PBEsol on r²SCAN+rVV10 geometries gives BaTiO3 (perovskite, 8 f.u. cell, 1 Si in place of Ti) (stress-free, space group Cm, pseudocubic axes a ≤ b ≤ c) (remark: not checked against measurements; functionals give different forms of the perovskite cell) an average Ti Born charge Z* parallel to b of 5.45 e.